r²SCAN+rVV10 predicts that a C atom (in C4MoO4; bonded to O and Mo; one of 2 alike) of reacted Mo(CO)6 (split into C4MoO4 (on Rh) and 2 × CO (on Rh)) on bare Rh(111) (coverage 1.01 per nm²) (remark: other products may be lower) has an internuclear distance of the carbon-oxygen bond of 1.14 angstrom, an internuclear distance of the carbon-molybdenum bond of 2.00 angstrom and a height relative to the topmost heavy atom of the surface before adsorption of 3.4 angstrom. DD-PBE0 on HSE06 geometries predicts that a vacancy of O in α-quartz SiO2 (P3221) (charge +1, spin 1/2, about C1 symmetry) (remark: this charge is never the stable one) has a total spin-up minus spin-down population of the O atoms of 0.25 electrons and a total spin-up minus spin-down population of the Si atoms of 0.75 electrons. r²SCAN+rVV10 with spin–orbit coupling gives C_O defect in a free-standing BiOCl monolayer (remark: such values missed their lab check) a transition level ε(2−/2+) measured from the VBM of 1.64 eV, a transition level ε(2−/2+) measured down from the CBM of 1.21 eV and a position of the +2/-2 defect transition level relative to E$_{vac}$ of -6.10 eV. HSE06 + Boltzmann transport with a constant mean free path gives orthorhombic LaNi$_{2}$AsN (Cmcm) (r2SCAN-relaxed structure, a < c < b) (remark: the same calculation in r2SCAN missed its lab check) an apparent Hall density at T = 295 K based on the magnitude of the average R$_{H}$ of 2.03 ×10²² cm⁻³ and a Hall mobility at 295 K normalized to a 1 nm mean free path of 1.90 cm²/Vs. LDA predicts that the polar Pca2₁ phase of ZrO$_{2}$ with 6.25 cat.% Ge ((111) film, -1% biaxial strain, one Zr$_{30}$Ge$_{2}$O$_{64}$ SQS) (remark: not checked against measurements) has a mean strain-clamped static permittivity, electronic plus ionic of 25.2, a through-thickness static dielectric constant at fixed strain of 26.9, a tr(ε$_{∞}$)/3 of 5.45, an ε$_{a}$ at fixed strain (static, long axis) of 20.3, a static dielectric constant along b at fixed strain of 26.6 and a static dielectric tensor component ε$_{33}$ at fixed strain, with 3 along the polar axis c of 28.8. ωB97M-V//ωB97X-D3(BJ) gives the gas-phase electron-impact dissociative ionization e + BF$_{2}$(OH$_{2}$) → BF(OH$_{2}$)⁺ + F + 2e (remark: not checked against measurements) a thermochemical threshold at 0 K of 12.97 eV. r²SCAN on r²SCAN+rVV10 geometries predicts that a Mg atom (in C5H5Mg; bonded to 5 C, and to 3 O of the surface) of the adsorbed product of the step O-H* + MgCp2 → O-Mg(C5H5)* + CpH on hydroxylated α-Al$_{2}$O$_{3}$(0001) surface with 15.3 bridging OH groups per nm² (surface concentration Γ = 0.73 nm⁻²) (remark: the product may have lower forms) has a Mg Bader charge (ground state) of 1.67 e, a q$_{Bader}$(Mg) with the core hole (hole charge included) of 2.27 e and an adsorbate's uptake of Bader electrons in response to core ionisation (overstates the charge transfer) of 0.21. HISS gives an O vacancy with added H near the interface of amorphous Al2O3 on amorphous In3GaZn2O8 (0.4 Å into the amorphous Al2O3 from interface 1) (remark: one site in one model; one charge is only metastable; the passivant doesn't stay bonded at the defect; includes a wider rearrangement of the stack; its depth differs with its charge; the same calculation in HSE06 missed its lab check) a thermodynamic transition level ε(+3/+1) relative to the valence band maximum of amorphous In$_{3}$GaZn$_{2}$O$_{8}$ of 3.66 eV. HSE06 gives a $\mathrm{V_{O}}$ center in rutile titanium dioxide (P4$_{2}$/mnm) (charge 0, spin 1, about C1 symmetry, nucleus: O with 3 Ti at 1.88 to 1.98 Å, 5.8 Å from the atom with the most spin) an isotropic part of the ¹⁷O hyperfine tensor of 3.40 MHz, an anisotropic ¹⁷O hyperfine coupling constant b (A∥ = a + 2b) of -1.64 MHz, an integrated spin magnetization in the atom's Voronoi volume of 0.017 electrons, a PAW-sphere s spin population of the atom of -0.001 electrons and an integrated p spin density inside the atomic PAW sphere of -0.009 electrons. r²SCAN+rVV10 predicts that the reaction SiHCl3(g) + H* → SiHCl2* + HCl(g) (exchange with a surface group; the two bonds swap partners) at a surface Si atom on H-covered Si(110) (1.25 nm² cell) (remark: not checked against measurements) has an energy barrier measured from the adsorbed state of 2.48 eV, an E$_{TS}$ relative to separated reactants of 2.21 eV, a reverse activation energy from the adsorbed products of 1.62 eV and an overall kinetic barrier for reaction and desorption (largest cumulative climb between any state and a later one) of 2.48 eV. rev-vdW-DF2 predicts that an ordered monolayer of the sulfonic acid C18H38O3S (R-SO3H → RSO3* + ½ H2, R = octadecyl) on bare Cu(111) surface (packing density 5.21 molecules/nm², 2 per supercell) (remark: this kind of calculation missed its lab check; such tilts were far too large) has an average tilt of the tails away from the perpendicular to the surface of 29 °. r2SCAN gives Ag segregated to the Σ3 (111)[1$\bar{1}$0] symmetric tilt GB in body-centred cubic Mo (occupying Mo lattice sites, 2.91 solutes per nm²) a minimum Ag-Mo distance of 2.86 angstrom, an Ag solute Bader net charge of -0.56 e and an expansion normal to the boundary relative to the clean boundary of 0.04 angstrom. rev-vdW-DF2 gives an ordered monolayer of the thiol C12H26S (R-SH → RS* + ½ H2, R = dodecyl) on bare Ru(0001) surface (packing density 5.29 molecules/nm², 1 per supercell) (remark: not checked against measurements) a monolayer formation energy per molecule from the uncoated substrate and the vapor (negative values favorable) of -3.06 eV, a grafting energy per unit area from the vapour onto the ungrafted surface (negative = favourable) of -16.2 eV/nm² and a work function Φ of the uncoated substrate of 5.35 eV. transition-state theory on rev-vdW-DF2//r²SCAN+rVV10 predicts that the reaction OH* + PhSH → SPh* + H2O (PhSH = benzenethiol) on a-HfO$_{2}$ with a surface OH coverage of 6.7 per nm² (1.19 nm² supercell, gas pressure 10 Pa) (remark: this method missed its lab check on sticking probabilities; an approximate top, which may be no true saddle; one patch of a glass that a learned potential made; with estimated vibrations) has a log10 of the first-order rate constant for reaction of the adsorbed species, in s⁻¹, at 250 °C of 11.8. r2SCAN gives a Ga atom (with a share of the trapped electrons; neighbours O at 1.84, 1.97 and 1.98 Å; nearest metal In at 2.93 Å; 1.61 Å from the defect) at an O vacancy (charge 0; the missing O was bonded to 1 In, 1 Ga and 1 Zn; nearest metals Ga at 1.6 Å, In at 2.4 Å, Zn at 2.5 Å, Zn at 2.8 Å and In at 3.0 Å) in a-InGaZnO$_{4}$ model prepared by cooling at 270 K/ps (remark: such values missed their lab check; a learned potential made the glass; it may ionize in a larger cell) a quadrupole interaction constant C_Q of the ⁷¹Ga nucleus of -18.0 MHz and an EFG asymmetry parameter η of 0.46. HSE06 predicts that a Ge dangling bond (backed by two Si and one Ge) near the interface of SiO2 on relaxed Si0.5Ge0.5(001) (0.9 Å into the Si0.5Ge0.5 from interface 1) (remark: one site in one model; this method missed its lab check) has an isotropic HFCC (73Ge) of the atom with the largest spin population, charge state 0 of -138.9 MHz. r²SCAN+rVV10 predicts that a shorted capacitor of polar (Pca21) HfO2 (001) between Mo(110) electrodes (4 cation planes thick, bcc Mo strained to fit the film, abrupt single-domain model, polarization counted from cubic fluorite) (remark: not checked against measurements; rough, as the film has no bulk-like middle) has a P$_{z}$(mid-film structure) − P$_{z}$(cubic fluorite) at zero field of 60.3 μC/cm² and a mid-film strain along the film normal, referenced to bulk with identical in-plane lattice constants of -1.1 %. RPBE predicts that an ordered alloy with beryllium at a site fraction x = 1/8 on the gallium sublattice of gallium arsenide (F$\bar{4}$3m) (neutral Ga$_{7}$BeAs$_{8}$ supercell, space group F$\bar{4}$3m, (111)[11$\bar{2}$] shear, all other stress components relaxed) has a τ$_{true}$ at shear strain γ = 21% of 4.45 GPa, a τ$_{true}$ at shear strain γ = 24.5% of 4.85 GPa, a τ$_{true}$ at shear strain γ = 28% of 5.16 GPa, a τ$_{true}$ at shear strain γ = 31.5% of 5.38 GPa, a τ$_{true}$ at shear strain γ = 35% of 5.51 GPa and a τ$_{true}$ at shear strain γ = 38.5% of 5.50 GPa. RPBE on rescaled r²SCAN geometries gives a free-standing wire, 1 nm across and running along [0001], of hexagonal osmium (P6$_{3}$/mmc) (longitudinal transport at 300 K, 24 atoms per period) (remark: not checked against measurements; functionals differ widely on its moments) a ballistic conductance at -0.2 eV relative to the Fermi level of 7.87 G₀, a ballistic conductance at -0.1 eV relative to the Fermi level of 10.3 G₀, a ballistic conductance at +0.1 eV relative to the Fermi level of 13.0 G₀ and a ballistic conductance at +0.2 eV relative to the Fermi level of 12.9 G₀. harmonic transition-state theory on RPBE//rev-vdW-DF2 gives SiF$_{3}$(a) → SiF$_{2}$(a) + F(a) on the Ir(211) facet a base-10 logarithm of the forward reaction rate constant in s⁻¹ at 200 °C of -1.1, a base-10 logarithm of the forward reaction rate constant in s⁻¹ at 300 °C of 1.3, a base-10 logarithm of the forward reaction rate constant in s⁻¹ at 400 °C of 2.9 and a 300 °C reverse rate constant per site at unit coverages, log10(k/s⁻¹) of 5.7. ωB97M-V//ωB97X-D3(BJ) predicts that the gas-phase dissociative ionization e⁻ + Si(NMe2)2(OMe) → Si(NMe2)2 + OCH3⁺ (rearranged) + 2 e⁻ (remark: not checked against measurements) has a thermochemical threshold at 0 K of 9.91 eV. r2SCAN predicts that $\mathrm{Ga_{In}}$-$\mathrm{H_{i}}$ in cubic indium oxide (charge +1, C1 symmetry, local vibrational mode: the 4th highest of 4, mostly of atoms other than the defect's H, in a phonon gap) has a squared amplitude of the normalised mass-weighted eigenvector on one O atom at a distance of 0.98 Å from the defect H of 0.35 and a fractional contribution to the mode kinetic energy from an O atom in the neighbourhood of the defect of 0.20. PBEsol predicts that Y-substituted rutile TiO$_{2}$ with interstitial hydrogen (16-f.u. supercell, 1 Y_Ti, 1 H_i) (lowest-energy ordering found, stress-free lattice, symmetry P1, ideal rutile axes chosen so that a ≤ b, single domain, mechanically clamped response at 0 K) (remark: the same calculation in r2SCAN+rVV10 missed its lab check; the rutile cell can't hold a distortion that may lower it; the cell is polar, so this may be a frozen ferroelectric's response; undoped rutile TiO2 comes out much too soft) has a ⟨ε$_{s}$⟩ of 249, a static dielectric constant along a of 185, a static κ along the b axis of 244 and a static dielectric constant along c of 317. CCSD(T)//ωB97X-D3(BJ) predicts that gaseous AsH2I (name: iodoarsine) (remark: not checked against measurements; the ion may have a lower form) has an adiabatic ionization energy of 9.30 eV. r²SCAN+rVV10 gives a free-standing (011) film of 12 cation layers cut from polar orthorhombic (Pca21) ZrO2 (polar axis c, with 3 H2O taken up on each face and 1 × (H⁺ taken off on the positive face and H⁺ added on the negative face) per 38 Å² cell) (remark: not checked against measurements) a ⟨q$_{Bader}$⟩ of cations in cation layer 1 (numbered from the surface that P points to) of 2.68 e, a ⟨q$_{Bader}$⟩ of cations in cation layer 2 (numbered from the surface that P points to) of 2.69 e, a ⟨q$_{Bader}$⟩ of cations in cation layer 3 (numbered from the surface that P points to) of 2.68 e, a ⟨q$_{Bader}$⟩ of cations in cation layer 4 (numbered from the surface that P points to) of 2.68 e, a ⟨q$_{Bader}$⟩ of cations in cation layer 5 (numbered from the surface that P points to) of 2.68 e and a ⟨q$_{Bader}$⟩ of cations in cation layer 6 (numbered from the surface that P points to) of 2.68 e. rev-vdW-DF2//r²SCAN+rVV10 predicts that the etch step *AlF + *F → AlF2(g) (the Al is an adatom, and takes F from the terrace) on Al(111) whose terrace holds 0.9 F atoms per nm² (A = 1.10 nm² per surface cell) (remark: not checked against measurements; the open-shell product is less sure) has a desorption energy (E$_{des}$) of the gas-phase product of 2.12 eV. r2SCAN gives a V_O defect in the vicinity of the polar-face 4H-SiC/nitrided SiO$_{2}$ interface (in amorphous SiO$_{2}$, 3.0 Å from interface 1 (nitrided SiO$_{2}$ on Si-face 4H-SiC(0001)), site bonded to 2 Si) (remark: one site in one model; a lower state of another sort isn't counted; the same calculation in HSE06 missed its lab check) an ε(+2/0) − E$_{VBM}$, 4H-SiC of 0.46 eV. B3LYP-D4/C-PCM gives the third transition state in the aqueous cleavage of the Al-O bond of Al(OH)2(H2O)-OSi(OH)3 (a cluster model of a silicate of Al) by HF2⁻ with NH4⁺ (3 further explicit waters, etchant at 1 mol/L, its parts already together, a path on which the metal first binds the new group; at this point: H transfer) an aluminum–oxygen separation along the bond to the leaving group of 1.962 angstrom and a magnitude of the imaginary wavenumber of 476 cm⁻¹. rev-vdW-DF2 predicts that the reaction (Cp)* → cyclo[CCHCHCHCH]* + H* on Al-terminated γ-TiAl(110) (remark: not checked against measurements) has an energy of reaction with all species adsorbed separately of -0.07 eV. optB88-vdW//rev-vdW-DF2 predicts that an adlayer of atomic Cl on Ni-terminated δ-Ni2Si(100) (axes b < a < c) (1.05 nm² cell) (remark: not checked against measurements; the surface itself rearranges) has a mean reaction energy per adsorbate for forming the adlayer from Cl$_{2}$(g), at 9.6 nm⁻² of -1.61 eV. HSE06 gives self-trapped holes (peroxide, charge state +2) in amorphous Ga-Zn-O (Ga:Zn = 2:1) (residing within a few Å of an O atom with states at the top of the valence band, original first shell: Zn at 1.81, 1.84 and 1.91 Å) (remark: a learned potential made the glass; not checked against measurements, and a related check on crystals missed; one site in one model) a transition level ε(0/2+) measured down from the CBM of 2.24 eV and a transition level ε(0/2+) measured from the VBM of 0.50 eV. r2SCAN gives vacancy-compensated Bi-doped ZrO$_{2}$ (monoclinic, P21/c) with 18.8% Bi on cation sites and 4.69% vacancies on O sites (zero pressure, one Zr$_{26}$Bi$_{6}$O$_{61}$ SQS) (remark: not checked against measurements) a tr(ε$_{∞}$)/3 of 5.12.